Simulation summary

crystal	space group	system	theory	remark	result
ordered Ga0.5Al1.5NSb	P3m1	-	r2SCAN meta-GGA	-	density of states within about 0.2 eV of the Fermi energy 0.209 states/eV per atom
NbMo5	P4/mmm	-	r2SCAN meta-GGA	-	density of states within about 0.2 eV of the Fermi energy 0.542 states/eV per atom; direction-averaged ωp 7.619 eV; bare in-plane plasma frequency ωp,ab 7.708 eV; bare c-axis plasma frequency ωp,c 7.436 eV; product of resistivity and electron mean free path, averaged over directions 7.429 10⁻¹⁶ Ω m²; in-plane ρ0 × λ (⊥ c) 7.401 10⁻¹⁶ Ω m²
HfRhPtIn	I-4m2	-	r2SCAN meta-GGA	-	density of states within about 0.2 eV of the Fermi energy 0.252 states/eV per atom; mean carrier speed at the Fermi energy 3.480 10⁵ m/s; direction-averaged ωp 2.271 eV; bare c-axis plasma frequency ωp,c 2.765 eV; product of resistivity and electron mean free path, averaged over directions 44.18 10⁻¹⁶ Ω m²; ρλ along the c-axis 32.83 10⁻¹⁶ Ω m²
SrMgScPt2	I-4m2	-	DFT-LDA	-	density of states within about 0.2 eV of the Fermi energy 0.450 states/eV per atom
LaScGa2	P4/mmm	ε_[001] = -0.5%, uniaxial	r2SCAN meta-GGA	-	density of states within about 0.2 eV of the Fermi energy 0.561 states/eV per atom; mean carrier speed at the Fermi energy 4.104 10⁵ m/s; strain energy per atom 0.212 meV/atom; axial stress under uniaxial loading (tensile positive) -0.448 GPa
CoPt3Al4	R3	at p = 1.5 GPa	HSE06 hybrid DFT	-	density of states within about 0.2 eV of the Fermi energy 0.432 states/eV per atom
TaNi2Cu	I-4m2	-	HSE06 hybrid DFT	-	density of states within about 0.2 eV of the Fermi energy 0.811 states/eV per atom; mean carrier speed at the Fermi energy 2.320 10⁵ m/s
La4Sc	R-3m	-	r²SCAN+SOC	-	density of states within about 0.2 eV of the Fermi energy 1.498 states/eV per atom
ordered Sn0.4Ge0.2Si0.4	R-3m	+1.6% equibiaxial strain in (0001)	r2SCAN meta-GGA	-	density of states within about 0.2 eV of the Fermi energy 0.075 states/eV per atom; strain energy per atom 5.265 meV/atom; direction-averaged in-plane stress σip (positive for tension) 2.039 GPa
W2Ru	P4/mmm	on the lattice of Ta2Ru	GGA-PBEsol	-	density of states within about 0.2 eV of the Fermi energy 1.431 states/eV per atom; direction-averaged ωp 4.577 eV; bare in-plane plasma frequency ωp,ab 4.876 eV; bare c-axis plasma frequency ωp,c 3.911 eV; product of resistivity and electron mean free path, averaged over directions 8.367 10⁻¹⁶ Ω m²; in-plane ρ0 × λ (⊥ c) 7.117 10⁻¹⁶ Ω m²
LaCoP	I41md	under biaxial strain of +1.6% in the (001) plane, other dimensions fixed	DFT-LDA	-	density of states within about 0.2 eV of the Fermi energy 1.045 states/eV per atom; strain energy per atom 8.139 meV/atom; direction-averaged in-plane stress σip (positive for tension) 4.279 GPa
HfSnSe	P4/nmm	-	r²SCAN+rVV10	doubtful	density of states within about 0.2 eV of the Fermi energy 0.233 states/eV per atom
RuAl3	Pmmn	-	DFT-LDA	-	density of states within about 0.2 eV of the Fermi energy 0.554 states/eV per atom
Sr3ZnGe3Si2	P-62m	-	GGA-PBEsol	-	density of states within about 0.2 eV of the Fermi energy 0.376 states/eV per atom; G_VRH 23.38 GPa; Hill-averaged Young's modulus 60.03 GPa; second-order elastic constant C11 76.69 GPa; second-order elastic constant C12 34.75 GPa; second-order elastic constant C13 29.19 GPa
BaPt2As	I-42d	-	BEEF-vdW	doubtful	density of states within about 0.2 eV of the Fermi energy 0.315 states/eV per atom
BaPdZnGa	R3m	-	WC	-	density of states within about 0.2 eV of the Fermi energy 0.536 states/eV per atom; mean carrier speed at the Fermi energy 5.497 10⁵ m/s
Ru2AuGa4	I4/mmm	-	GGA-PBEsol	-	density of states within about 0.2 eV of the Fermi energy 0.514 states/eV per atom; second-order elastic constant C11 170.4 GPa; second-order elastic constant C12 173.7 GPa; second-order elastic constant C13 119.8 GPa; second-order elastic constant C33 250.4 GPa; second-order elastic constant C44 71.69 GPa
AuAgCu	Imm2	-	HSE06 hybrid DFT	-	density of states within about 0.2 eV of the Fermi energy 0.211 states/eV per atom; mean carrier speed at the Fermi energy 13.72 10⁵ m/s
CdSnSe2	P4/mmm	-	MGGAC	-	density of states within about 0.2 eV of the Fermi energy 0.140 states/eV per atom
Zr3Ni2Ga	P4/mmm	-	BEEF-vdW	-	density of states within about 0.2 eV of the Fermi energy 0.922 states/eV per atom
MoW5	C2/m	-	vdW-DF-cx	-	density of states within about 0.2 eV of the Fermi energy 0.493 states/eV per atom
TaO (tantalum monoxide)	P4/nmm	-	AM05	-	density of states within about 0.2 eV of the Fermi energy 0.582 states/eV per atom; mean carrier speed at the Fermi energy 4.426 10⁵ m/s
RbReCl6	R-3	keeping the CsReCl6 lattice	GGA-PBEsol	-	density of states within about 0.2 eV of the Fermi energy 0.598 states/eV per atom; spin polarization near EF 99.99 %; maximum local spin moment 1.255 Bohr magnetons
Au3Ag2In	P-6m2	[11-20], [0001] shear strain component = +1.5%	WC	-	density of states within about 0.2 eV of the Fermi energy 0.280 states/eV per atom; strain energy per atom 0.368 meV/atom; σ_shear 0.459 GPa